Computed values

compound; functional; remark; energy per atom to add monolayer 1 from the unstrained bulk metal (negative if it wets) [eV]; energy per atom to add monolayer 2 from the unstrained bulk metal [eV]; energy per atom to add monolayer 3 from the unstrained bulk metal [eV]; change in surface energy from the first monolayer, against the bulk metal [J/m²]; binding energy per atom of the first monolayer against free atoms (positive if bound) [eV]; energy per atom to bury the first monolayer under the substrate's top layer [eV]
pseudomorphic Re on V(110); rev-vdW-DF2; the same calculation in r2SCAN+rVV10 missed its lab check on wetting; -0.20; 0.52; 0.32; -0.50; 8.28; -0.14